Formula, System, Functional, Remark, Result
gaseous NbO(OMe)⁻, anion of: methoxooxoniobium, ωB97M-V//ωB97X-D3(BJ), a ground state's spin is unsure, ground-state spin multiplicity 4
short-circuited Ir(001)/KNbO3(001)/Ir(001) capacitor with a tetragonal P4mm film, "17 cation planes thick, ending in KO, fcc Ir strained to fit the film, abrupt single-domain model", r²SCAN+rVV10, "not checked against measurements; carriers spilled into the film in r2SCAN+rVV10, so barriers and fields reflect a pinned band edge, not the interface", out-of-plane zero-field polarization of the structure in the film's middle 32.3 μC/cm²; electric displacement field in the film's middle 31.5 μC/cm²
"β-Si3N4(0001) with 6.0 NH2 and 6.0 NH per nm², after replacing 4.0 NH2 per nm² by F", 1.50 nm² cell, r²SCAN+rVV10, from a provisional projection, mean F-Si ICOHP (added F bonded to 1 Si) -8.66 eV; mean F-Si bond order ICOBI (added F bonded to 1 Si) 0.64
SiMe4 adsorbed on amorphous SiO2 with 4.1 Si-CH3 per nm², "coverage 0.69 per nm², intact", r²SCAN+rVV10, "one small patch, and a learned potential made the glass", shortest nonbonded distance from adsorbate H to surface H 2.16 Å
amorphous InGaZnO4 with 6.9 OH per nm², "reaction [C6H6N]* + Hf(NMe2)4 → NMe2* + [C6H6N]Hf(NMe2)3 (Hf(NMe2)4 = tetrakis(dimethylamido)hafnium) at a full inhibitor layer of aniline (bound by aniline + OH* → C6H6N* + H2O; 4.3 per nm²), less one molecule per cell,, 1.16 nm² cell, gas at 10 Pa", transition-state theory on HSE06-D3(BJ)//r²SCAN+rVV10, "not checked against measurements; its electronic state is in doubt; may be too low, as electrons probably enter the slab's coarsely sampled conduction band; one patch of a glass that a learned potential made; the slab has a lower form; with estimated vibrations", log10 of the rate constant of the reaction from the adsorbed state in s⁻¹ (250 °C) -20.4
the gas-phase dissociative electron attachment e⁻ + PtCl2 → PtCl⁻ + Cl, -, r²SCAN-D4//ωB97X-D3(BJ), not checked against measurements, thermochemical threshold energy at 0 K 1.77 eV
"bare Si(100), with buckled dimers (p(2×2))", "S atom (bonded to 4 F, and to 2 Si of the surface) of intact adsorbed SF4, coverage 0.85 per nm²", r²SCAN ΔSCF on r²SCAN+rVV10 geometries, "its lab check passed, but had no case like this; at best metastable, as a reacted form is lower; less sure, as electrons probably drifted into a level that the hole pulls down", "core-level S 2p3/2 binding energy (from the vacuum level of the adsorbate-free surface, calibrated to one measured line) 172.21 eV"
bare W(110), "reaction MoCl5 → MoCl4* + Cl* at a full inhibitor layer of tris(dimethylamino)(methyl)silane (bound by SiMe(NMe2)3 → SiC5H15N2* + C2H6N*; 1.3 per nm²), less one molecule per cell,, 1.48 nm² cell", r²SCAN+rVV10, not checked against measurements, "transition-state energy (relative to the separated reactants) -6.48 eV; activation barrier (from the adsorbed state) 0.43 eV; shift of the transition-state energy by the inhibitor (inhibited less uninhibited surface, each at its best site) 0.28 eV"